Mo5GeB2 in #140 was studied in r2SCAN meta-GGA, where its incompressibility equals 272 GPa.

Ti2Nb7Cu in #166 was studied in r2SCAN meta-GGA, where its density ρ equals 7.86 g cm⁻³, its E_hull (compound itself excluded from the hull) equals 66 meV/atom, its energy of cohesion equals 5.80 eV/atom and its total DOS at the Fermi energy equals 0.99 per eV per atom.

NaAlS2 in #122 was studied in r²SCAN+rVV10, where its volume equals 22 Å³/atom.

CaAgBi in #186 was studied in r2SCAN meta-GGA, where its incompressibility equals 50 GPa.

Within r2SCAN meta-GGA, Na3B4N5 in #174 is found to have a magnetic moment per atom of 0.0 μB/atom.

K2MnTiSe4 in I-42m was studied in r2SCAN meta-GGA, where its E_f equals -1.3 eV/atom.

BaCo2OS2 in #59 was studied in r2SCAN meta-GGA, where its density ρ equals 4.57 g cm⁻³, its E_hull (compound itself excluded from the hull) equals 4 meV/atom and its energy of cohesion equals 4.76 eV/atom.

LiSbS2 in #15 was studied in r2SCAN meta-GGA, where its density ρ equals 3.51 g cm⁻³, its E_hull (compound itself excluded from the hull) equals 7 meV/atom and its energy of cohesion equals 3.27 eV/atom.